Simulation summary

## TiCr2Mo3N6 (titanium chromium molybdenum nitride) (P-31m)
AM05 results
remark: doubtful: it includes the strain energy of another functional's geometry
mixing enthalpy with respect to P-3m1 CrMoN2 and P-3m1 TiMoN2: -11.27 meV/atom